Calculated properties

triclinic ZnCdMnNbO6 in P1, ferromagnetic
functional: r2SCAN+rVV10
largest single-site spin moment (m_max): 3.385 μ_B